Simulation summary

r²SCAN gives an O atom (neighbours Zn at 2.02 Å (which has 4 O), Ga at 2.07 Å (5 O), Zn at 2.10 Å (4 O), In at 2.21 Å (5 O); 3.83 Å from the defect) at an O vacancy (charge +2; the missing O was bonded to 4 Zn; nearest metals Zn at 2.0 Å, Zn at 2.1 Å, Zn at 2.1 Å, Zn at 2.3 Å and Ga at 3.3 Å) in a-In–Ga–Zn–O with cation ratio In:Ga:Zn = 5:1:6 (remark: such values missed their lab check; a learned potential made the glass) a ¹⁷O quadrupolar coupling constant C_Q of -3.02 MHz and a ηQ of 0.64.